Computed values

formula, symmetry, system, functional, remark, electron affinity [eV]
HgPF6Br, No. 1, "nanosheet, thickness 1 layer", r²SCAN+D3(BJ), doubtful, 7.23